rev-vdW-DF2 run on adsorbed MoBr3 on Mo(111) (remark: some starts fell apart, so it may be short-lived) finished: shortest bond from adsorbate Mo to surface Mo = 2.42 Å, shortest bond from adsorbate Br to surface Mo = 2.71 Å, Mo-Br bond length within the adsorbate = 2.78 Å